Calculated properties

When a neutral Te vacancy (6-fold site) in In2HgTe2 [P-1] (30 atoms per supercell) is calculated with PBEsol, the average DOS within approximately ±0.4 eV of the Fermi level is 0.366 states/eV per atom. When Zr-site W in WC-type zirconium monotelluride (substituted fraction x = 1/18) is calculated with r²SCAN, the average DOS within approximately ±0.4 eV of the Fermi level is 0.374 states/eV per atom. When 9R-barium ruthenium trioxide is calculated with OFR2 (remark: doubtful: the average over energy may be far from the value at the Fermi level itself, and can even change the other way), the average DOS within approximately ±0.4 eV of the Fermi level is 0.608 states/eV per atom. We ran r²SCAN on C-site B (next to 3 Ta and 3 Zr) in Zr2TaC2N [P3m1] (substituted fraction x = 1/8) and found that its average DOS within approximately ±0.4 eV of the Fermi level is 0.247 states/eV per atom. When Ti-site Hf (8-fold site) in Ti6MoCo5 [Immm] (substituted fraction x = 1/12) is calculated with OFR2, the average DOS within approximately ±0.4 eV of the Fermi level is 0.675 states/eV per atom, the spin polarization near E_F is 41.65 %, the total magnetic moment per cell is 5.97 μ_B and the largest single-site spin moment (m_max) is 0.982 μ_B. When Sc5N4 [R-3m] is calculated with AM05, the average DOS within approximately ±0.4 eV of the Fermi level is 0.314 states/eV per atom. When Fe substituting for Sb in rhombohedral Sb [R-3m] (1 in 32) is calculated with r²SCAN, the average DOS within approximately ±0.4 eV of the Fermi level is 0.288 states/eV per atom. We ran HSE06 on NbWCo3Ni3 [Amm2] and found that its average DOS within approximately ±0.4 eV of the Fermi level is 0.363 states/eV per atom. When Al-site Sc (site 2 of 5) in titanium trialuminide (TiAl3) [I4/mmm] (doped with 8.33% scandium) is calculated with r²SCAN+D3(BJ), the average DOS within approximately ±0.4 eV of the Fermi level is 0.485 states/eV per atom. We ran HSE06 on As substituting for Ge (site 1 of 2) in SrMgRh2Ge2 [P4mm] (1 in 8) and found that its average DOS within approximately ±0.4 eV of the Fermi level is 0.297 states/eV per atom. We ran WC on Mg9La16Y2 [Cm] (widely separated impurity pair) and found that its average DOS within approximately ±0.4 eV of the Fermi level is 1.233 states/eV per atom. When Mo-site Al in Cs2MoBr6 [Fm-3m] (substituted fraction x = 1/4) is calculated with PBEsol, the average DOS within approximately ±0.4 eV of the Fermi level is 0.351 states/eV per atom, the spin polarization near E_F is 92.77 %, the total magnetic moment per cell is 5 μ_B and the largest single-site spin moment (m_max) is 1.284 μ_B.